Within HSE, V_{P}-V_{Ga} in zinc-blende gallium phosphide (space group F-43m, no. 216) (charge -3, spin 1/2, about Cs symmetry, nucleus: P with 4 Ga at 2.36 to 2.37 Å, 6.03 Å from the atom with the most spin, mean of 2 alike) (remark: the isotropic part lacks core polarization) is found to have a smallest-magnitude principal value of the ³¹P hyperfine tensor of 56.9 MHz, a middle principal phosphorus-31 HFC value by magnitude of 58.2 MHz and a strongest principal phosphorus-31 hyperfine coupling of 70.7 MHz. Within HSE, P_{Si}-C_{N} in beta-silicon nitride (charge +1, spin 1/2, on the N site with 3 Si at a mean 1.73 Å, about Cs symmetry, nucleus: P with 3 N at 1.66 Å and 1 C at 1.74 Å, part of the defect, 1.74 Å from the atom with the most spin) (remark: the isotropic part lacks core polarization) is found to have a smallest-magnitude principal value of the ³¹P hyperfine tensor of -81.6 MHz, a middle principal phosphorus-31 HFC value by magnitude of -92.7 MHz and a strongest principal phosphorus-31 hyperfine coupling of -99.3 MHz. Within HSE, Inᵢ in zinc-blende indium phosphide (charge +2, spin 1/2, about Td symmetry, nucleus: P with 4 In at 2.52 to 2.57 Å, 4.96 Å from the atom with the most spin, mean of 12 alike) (remark: the isotropic part lacks core polarization) is found to have a smallest-magnitude principal value of the ³¹P hyperfine tensor of 6.86 MHz, a middle principal phosphorus-31 HFC value by magnitude of 7.00 MHz and a strongest principal phosphorus-31 hyperfine coupling of 9.83 MHz. P_{Si}-Mg_{Si} in alpha-quartz silica (charge 0, spin 1/2, about C1 symmetry, nucleus: P with 4 O at 1.48 to 1.55 Å, part of the defect, 4.16 Å from the atom with the most spin) was studied in HSE (remark: HSE06, which gave the structure, may spread the hole too far; the isotropic part lacks core polarization), where its smallest-magnitude principal value of the ³¹P hyperfine tensor equals -0.45 MHz, its middle principal phosphorus-31 HFC value by magnitude equals 0.61 MHz and its strongest principal phosphorus-31 hyperfine coupling equals -0.63 MHz. Within HSE, P_{Al} in wurtzite aluminum nitride (charge +1, spin 1/2, about Cs symmetry, nucleus: P with 4 N at 1.75 to 1.84 Å, part of the defect and with the most spin) (remark: this charge is never the stable one; the isotropic part lacks core polarization) is found to have a smallest-magnitude principal value of the ³¹P hyperfine tensor of 929 MHz, a middle principal phosphorus-31 HFC value by magnitude of 930 MHz and a strongest principal phosphorus-31 hyperfine coupling of 1267 MHz. Within HSE, V_{Si}-P_{Ge} in zinc-blende Si₀.₅Ge₀.₅ (an ordered alloy, charge -1, spin 1, about C3v symmetry, nucleus: P with 3 Si at 2.30 Å, part of the defect, 3.72 Å from the atom with the most spin) (remark: the ground state is unsure; the isotropic part lacks core polarization) is found to have a smallest-magnitude principal value of the ³¹P hyperfine tensor of -10.7 MHz, a middle principal phosphorus-31 HFC value by magnitude of -10.8 MHz and a strongest principal phosphorus-31 hyperfine coupling of -10.8 MHz.